Simulation summary

a single Ru adatom on Cu(111) with Co in a quarter of its top layer | transition-state theory on PBEsol (remark: not checked against measurements; a lower site may have been missed; the added element's arrangement is assumed; the prefactor is assumed, and may be tenfold off) | rate per path of exchange with a surface atom (25 °C): 2.7e-09 s⁻¹ | rate per path of exchange with a surface atom (100 °C): 4e-05 s⁻¹ | rate per path of exchange with a surface atom (250 °C): 2.2 s⁻¹ | rate per path of exchange with a surface atom (400 °C): 950 s⁻¹
W self-adatom on W(110) with 25 at.% Ni in the outermost layer | transition-state theory on RPBE with r²SCAN+rVV10's prefactor (remark: not checked against measurements; the added element's arrangement is assumed; the prefactor is assumed, and may be tenfold off) | rate per path of exchange with a surface atom (25 °C): 2.1e-11 s⁻¹ | rate per path of exchange with a surface atom (100 °C): 9.3e-07 s⁻¹ | rate per path of exchange with a surface atom (250 °C): 0.18 s⁻¹ | rate per path of exchange with a surface atom (400 °C): 160 s⁻¹
W monomer on Mo(110) with a quarter of the first-layer atoms replaced by Si | transition-state theory on RPBE with r²SCAN+rVV10's prefactor (remark: not checked against measurements; the added element's arrangement is assumed; the prefactor is assumed, and may be tenfold off) | rate per path of exchange with a surface atom (25 °C): 12 s⁻¹ | rate per path of exchange with a surface atom (100 °C): 2400 s⁻¹ | rate per path of exchange with a surface atom (250 °C): 970000 s⁻¹ | rate per path of exchange with a surface atom (400 °C): 2.8e+07 s⁻¹